DFT results

- interstitial O near SiO2 on Si-strained Si0.5Ge0.5(001), 7.0 Å into the Si0.5Ge0.5 from interface 2, bonded to 2 Si at charge 0: r²SCAN (remark: one site in one model; shallow levels aren't counted) stable charge state q for E_F anywhere in the Si0.5Ge0.5 band gap 0.00 e
- a Si dangling bond (backed by two Si and one Ge) with added OH near the interface of HfO2/SiO2 on Si0.5Ge0.5(001) strained to Si, 0.6 Å into the Si0.5Ge0.5 from interface 1, the upper (001) face of Si0.5Ge0.5 against SiO2: HSE06 (remark: one site in one model; shallow levels aren't counted; a lower structure may be missing; its depth differs with its charge) stable charge state q for E_F anywhere in the Si0.5Ge0.5 band gap 0.00 e